Calculations on monazite CeO4P with SCAN yield a spin moment per Ce atom of 0.95 μ_B.